Formula; Case; Functional; Remark; Distance of closest approach (at 1 eV) [Å]; Distance of closest approach (at 3 eV) [Å]; Distance of closest approach (at 10 eV) [Å]; Distance of closest approach (at 30 eV) [Å]; Distance of closest approach (at 100 eV) [Å]; Distance of closest approach (at 300 eV) [Å]
isolated system of one neutral argon atom and one neutral indium atom; lowest electronic state found, head-on collision, by centre-of-mass energy; scalar-relativistic PBE0; not checked against measurements; 2.400; 2.073; 1.724; 1.419; 1.090; 0.824
isolated system of one neutral titanium atom and one neutral lutetium atom; lowest electronic state found, head-on collision, by centre-of-mass energy; scalar-relativistic ωB97M-V; not checked against measurements; 2.025; 1.812; 1.560; 1.322; 1.055; 0.832